Calculated properties

- amorphous InGaZnO4 generated with a cooling rate of 270 K/ps, O atom (bonded to 2 In and 1 Ga at 1.82 to 2.32 Å), no defects, quench #6: LAK on r²SCAN geometries (remark: such values missed their lab check; a learned potential made the glass; the sign means little, as η is near 1) oxygen-17 quadrupolar coupling C_Q -4.68 MHz